orthorhombic NaOH, (001) in-plane biaxial strain of +4.5% by r²SCAN => direction-averaged hole mass m_h (harmonic mean) 1.508 m₀, strain-induced change in total energy 7.058 meV/atom, mean in-plane stress (negative in compression) 2.498 GPa